Simulation summary

Co₂Ni₈Zn (C2/m) by DFT (r2SCAN) -> shortest distance between two atoms 2.428 Å